- initially bare Ge(100), with buckled dimers (p(2×2)), then modified (added HF: 3.1 per nm²), recoil ejection of H from the surface, kick along the outward normal to the H atom, which has 1 H-Ge bond to the surface and lies 0.12 Å below the highest atom, 1.28 nm² cell at 0 K, one trajectory after a recoil of 3.308 eV: r2SCAN molecular dynamics atomic-sphere magnetic moment of the H at t = 2.27 fs 0.00 μB, atomic-sphere magnetic moment of the H at t = 5.34 fs 0.24 μB, atomic-sphere magnetic moment of the H at t = 9.99 fs 0.34 μB, atomic-sphere magnetic moment of the H at t = 16.6 fs 0.37 μB